First-principles data

r2SCAN+rVV10 with HSE06 band edges predicts that MgO$_{2}$H$_{2}$(0001) (P-3m1)/Li$_{2}$O(111) (Fm-3m) has a valence band lineup (MgO$_{2}$H$_{2}$ measured from Li$_{2}$O) of -1.34 eV and a conduction band lineup (MgO$_{2}$H$_{2}$ measured from Li$_{2}$O) of -1.46 eV.

r2SCAN+rVV10 with HSE06 band edges predicts that a HfSeS/BiOBr heterobilayer has a conduction band lineup (HfSeS measured from BiOBr) of 0.100 eV.

r2SCAN+rVV10 with HSE06 band edges predicts that ZnSnP$_{2}$(110) (I-42d)/Si(110) (Fd-3m) has a valence band lineup (ZnSnP$_{2}$ measured from Si) of -0.203 eV and a conduction band lineup (ZnSnP$_{2}$ measured from Si) of 0.398 eV.

r2SCAN+rVV10 with HSE06 band edges gives CdS(10-10) (P6$_{3}$mc)/CaO(100) (Fm-3m) a valence band lineup (CdS measured from CaO) of 0.378 eV and a conduction band lineup (CdS measured from CaO) of -2.74 eV.